Task: estimate the HISS result for W substituting for Mo (site 2 of 4) in VMo7 (P4/mmm) (1 in 28).
Answer: density of states within about 0.4 eV of the Fermi energy 0.371 states/eV per atom

Q: What does PET-OMat-S (machine-learned potential) give for the (110) HfNb2CN2 surface (I4mm) (6.7 Å film)?
A: The surface energy γ is 1.2 J m-2.

Task: estimate the PBEsol result for the (010) Sn5S6 surface (C2/m) (5.6 Å film).
Answer: workfunction 4.8 eV

Q: What does MACE-MPA-0 (machine-learned potential) give for Hf3ZrTi4Mn4Ru4 (P-43m)?
A: The K_0 is 167 GPa.

Task: estimate the BEEF-vdW result for a neutral Vac(Ni) center (4-fold site) in Ca2PdNi3As4 (P-4m2) (30-atom cell).
Answer: density of states within about 0.4 eV of the Fermi energy 0.519 states/eV per atom

Task: estimate the HSE03 result for a (101)-oriented film of Ti4PtZn (about 9 Å thick, with Nb for the outermost Ti).
Answer: density of states within about 0.2 eV of the Fermi energy 0.749 states/eV per atom

Q: What does MS-PBEl give for MoW5Al8 (Cmmm) (remark: doubtful: it includes the strain energy of another functional's geometry)?
A: The ΔH_mix relative to W3Al4 (I4/mmm) and Mo3Al4 (I4/mmm) is -5.723 meV/atom.

Task: estimate the r²SCAN result for In4GeS3 (I4/mmm).
Answer: formation energy from the elements -0.5 eV atom⁻¹

Task: estimate the HISS result for the (10-10) Mn5Ir surface (P-62m) (15.1 Å film) (remark: doubtful: it includes the strain energy of another functional's geometry).
Answer: surface energy γ 2.1 J m-2

Task: estimate the r2SCAN+rVV10 result for the (001) surface of SnGe2 (Imma) (6.0 Å film, hydrogen-capped).
Answer: electron affinity 3.6 eV

Task: estimate the r²SCAN result for the (001) surface of PdGeBi (C2/m) (15.0 Å film) (remark: doubtful).
Answer: workfunction 4.2 eV

Task: estimate the PBEsol result for the (001) surface of TaV5W6 (Immm) (6.5 Å film).
Answer: calculated band gap E_g 0.0 eV

Task: estimate the PBEsol result for Pb8Se3Te2S3 (P2/m).
Answer: R at 589 nm 59.97 %, k (589 nm) 3.371, refractive index at 193 nm 1.171 and k (193 nm) 1.455

Q: What does HSE06 give for ScHf4Zn5 (P4/mmm)?
A: The calculated band gap E_g is 0.0 eV.

Q: What does r²SCAN give for MgSnBr6 (R-3)?
A: The unit cell dimension a is 6.642 angstrom, the c-axis lattice parameter is 18.08 angstrom, the density ρ is 4.487 g/cm³, the mean nearest-neighbour distance is 2.649 angstrom and the average distance d_avg from Sn to the 6 nearest atoms is 2.642 angstrom.

Q: What does PBEsol give for a substitutional Rb impurity at the K site in KTe₃O₆F (R3̄) (on 1 of 4 sublattice sites)?
A: The calculated largest E_g near the Fermi energy is 3.085 eV and the calculated energy separation between the highest filled and lowest empty states is 3.085 eV.

Task: estimate the r²SCAN result for Nb4InC2P (P-6m2).
Answer: density of states within about 0.4 eV of the Fermi energy 0.397 states/eV per atom

Task: estimate the PBEsol+DMFT result for Ni3PdCu (Cmcm).
Answer: largest persistent d-electron local moment in the paramagnet 0.446 μ_B, largest instantaneous d-shell moment m_inst 1.034 μ_B and mass enhancement m*/m 2.486

Task: estimate the HSE06 result for a neutral Vac(Mg) center (next to 10 Mg and 2 Si) in Mg14ZnSi (P-6m2) (32-atom cell, from the pure elements) (remark: doubtful: it includes the strain energy of another functional's geometry).
Answer: energy of formation 0.6 eV

Task: estimate the SevenNet-0 (machine-learned potential) result for Mg2ZnCd2O5 (Cm).
Answer: polycrystalline shear modulus in the Voigt-Reuss-Hill approximation 32.54 GPa, VRH Young's modulus 88.67 GPa, highest Γ-point phonon frequency of the simulation cell 532.0 cm-1, ΔH_mix relative to Mg2Zn3O5 (Imm2) and Mg2Cd3O5 (Imm2) 2.647 meV/atom, Poisson's ratio (Voigt–Reuss–Hill average) 0.362 and v_L (polycrystal) 5.524 km/s

Task: estimate the PET-OMAD-S (machine-learned potential) result for MgZn4S3Te2 (R3m).
Answer: K_0 56 GPa

Q: What does r²SCAN give for a neutral Ca vacancy in CaPdAs2 (P21/m) (32-atom cell)?
A: The average outward breathing displacement of the defect's nearest neighbours is -0.007 angstrom and the largest atomic shift in the host crystal is 0.104 angstrom.

Task: estimate the HSE06 result for the (100) Ti5MoCu2 surface (I4/mmm) (8.9 Å film).
Answer: calculated band gap E_g 0.0 eV

Q: What does PBEsol give for the (010) PbSnS2 surface (C2/m) (8.2 Å film) (remark: doubtful: the cells may differ in a second way, such as a distortion that only some of them made, so their differences needn't come from the stated change)?
A: The ionisation energy is 4.5 eV.